| Formula | Space group | Case | Theory | Remark | Result |
|---|---|---|---|---|---|
| ZrAgGe (001) surface | I4/mmm | film thickness 14.3 Å | GGA-PBEsol | - | mean density of states in a window of roughly ±0.2 eV centred on E_F 0.478 states/eV per atom |
| Ta3NbN4 | Cmm2 | - | PET-MAD-S 1.6+D3(BJ) (machine-learned potential) | - | formation energy from the elements -1.42 eV/atom |
| copper diphosphide (CuP2) | P21/c | neutral copper self-interstitial (Cu_i), P-rich limit, 24-atom supercell | GGA-PBEsol | doubtful: it includes the strain energy of another functional's geometry | E_form 1.89 eV |
| Sn2Pb2SiGe5 | C2 | - | MACE-MPA-0 (machine-learned potential) | - | formation energy from the elements 0.14 eV/atom |
| Fe3Pt | - | (111) film, about 9 Å thick, with Cu for the outermost Fe | GGA-PBEsol | - | highest spin magnetic moment among all atomic sites 2.895 μB |
| In2NP | P3m1 | neutral antisite phosphorus on the indium sublattice (P_In) (next to 3 N and 1 P), 36 atoms per supercell | r²SCAN | - | mean density of states in a window of roughly ±0.4 eV centred on E_F 0.123 states/eV per atom |
| InGaSeTe | Cm | - | DFT-LDA | doubtful: the gap is so narrow that the bands may be crossed or inverted | computed band gap 0.05 eV |
| LaRu2Si2 | I4/mmm | neutral missing ruthenium atom (v_Ru), supercell size: 25 atoms, reference: pure elements | GGA-PBE | - | E_form 2.50 eV |